The reaction Ru(acac)3 → C15H20O6Ru* + H* (by C-H scission; Ru(acac)3 = tris(acetylacetonato)ruthenium) on bare Pt(111) (1.67 nm² cell) was studied in r2SCAN+rVV10, where its net Bader charge of the reacting Pt atom at the TS equals 0.01 e, its net Bader charge of the reacting C atom at the TS equals -0.11 e and its net Bader charge of the reacting H atom at the TS equals 0.11 e.